formula, space group, system, method, result
CoPd3, I4/mmm, "Li substituting for Pd (site 2 of 2), 1 in 24", r2SCAN, density of states within about 0.4 eV of the Fermi level 0.875 states/eV per atom; spin polarisation near the Fermi level -48.29 %; net spin moment of the cell 23.19 μB; largest spin moment on one atom 2.353 μB
tetragonal MgScIr4Ga2, P4/mmm, "neutral Ga_{Mg}, 32 atoms per supercell", r2SCAN+SOC, density of states within about 0.4 eV of the Fermi level 0.160 states/eV per atom
tetragonal BaPd2GeAs, I4/mmm, "neutral Ge_{As}, 30 atoms per supercell", HSE06, density of states within about 0.4 eV of the Fermi level 0.332 states/eV per atom
trigonal HfMoAs, P31m, -, HSE06, density of states within about 0.4 eV of the Fermi level 0.298 states/eV per atom
trigonal ScPtZn, P31m, -, rMS-RPBEl, density of states within about 0.4 eV of the Fermi level 0.645 states/eV per atom
BaSrTiRuO6, F-43m, -, HSE03, density of states within about 0.4 eV of the Fermi level 0.187 states/eV per atom; spin polarisation near the Fermi level -100 %; largest spin moment on one atom 1.295 μB
tetragonal Ti2RhCuAl8, P4/mmm, "Hg_{Al} (next to 5 Al, 2 Rh and 2 Ti), 1 out of 16", r2SCAN+SOC, density of states within about 0.4 eV of the Fermi level 0.485 states/eV per atom
In3BiTe2, I4/mmm, -, TM, density of states within about 0.4 eV of the Fermi level 0.365 states/eV per atom
CaAcOsO6, P312, "S substituting for O, 1 in 18", r2SCAN, density of states within about 0.4 eV of the Fermi level 0.310 states/eV per atom; spin polarisation near the Fermi level 50.43 %; net spin moment of the cell 3 μB; largest spin moment on one atom 0.858 μB
ScIrCoB2, I-4m2, -, MS-B86bl, density of states within about 0.4 eV of the Fermi level 0.443 states/eV per atom
hexagonal MgLaSn, P6_3/mmc, "Al_{Sn}, 1 out of 12", SG4, density of states within about 0.4 eV of the Fermi level 0.414 states/eV per atom
cubic PtAg7, Fm-3m, "neutral V_{Pt}, 32 atoms per supercell", HSE12s, density of states within about 0.4 eV of the Fermi level 0.229 states/eV per atom